DFT results

## InGaAl2N3Sb in Pm, on the lattice of InGaAl2N3As
DFT (PBEsol) results
average nearest-neighbour interatomic distance: 2.037 Å
average Sb-site bond length (4 nearest neighbors): 2.555 Å